{"formula": "Al3In3SbAs5", "sg": "Cm", "xc": "DFT-r2SCAN", "avg. distance from In to its 4 NNs [Å]": 2.710, "avg. distance from Al to its 4 NNs [Å]": 2.553}
{"formula": "In4GaSb3Te3", "sg": "Pmm2", "xc": "DFT-r2SCAN", "avg. distance from In to its 4 NNs [Å]": 2.828}
{"formula": "ordered InGa0.5Al0.5Sb0.5As2.5", "sg": "Cm", "xc": "DFT-PBEsol", "avg. distance from In to its 4 NNs [Å]": 2.640, "avg. distance from Sb to its 4 NNs [Å]": 2.770}
{"formula": "Sc3InO4Cl2Br2", "sg": "Fmm2", "xc": "r²SCAN+D3(BJ)", "avg. distance from In to its 4 NNs [Å]": 2.210}
{"formula": "ordered In0.25Ga0.25Al0.5P0.5Sb0.5", "sg": "P2", "xc": "DFT-HSE06", "avg. distance from In to its 4 NNs [Å]": 2.660, "avg. distance from Ga to its 4 NNs [Å]": 2.536}
{"formula": "ordered In0.75Ga0.25SbSe", "sg": "Cm", "xc": "r²SCAN+D3(BJ)", "avg. distance from In to its 4 NNs [Å]": 2.685, "avg. distance from Ga to its 4 NNs [Å]": 2.526}
{"formula": "In2Ga3P4Sb", "sg": "Cm", "xc": "DFT-HSE06", "avg. distance from In to its 4 NNs [Å]": 2.551, "avg. distance from Ga to its 4 NNs [Å]": 2.469}
{"formula": "InGaN2", "sg": "Cm", "xc": "DFT-r2SCAN", "avg. distance from In to its 4 NNs [Å]": 2.138, "avg. distance from Ga to its 4 NNs [Å]": 1.986}
{"formula": "AlIn3AsBi3", "sg": "Pmm2", "xc": "DFT-r2SCAN", "avg. distance from In to its 4 NNs [Å]": 2.861}
{"formula": "ordered In0.75Al0.25As0.25Sb0.75", "sg": "Cm", "xc": "DFT-r2SCAN", "avg. distance from In to its 4 NNs [Å]": 2.782}
{"formula": "Ga2AlIn4P7", "sg": "Imm2", "xc": "DFT-HSE06", "avg. distance from In to its 4 NNs [Å]": 2.540}
{"formula": "Au2InSn7", "sg": "P1", "xc": "DFT-r2SCAN", "avg. distance from In to its 4 NNs [Å]": 2.971}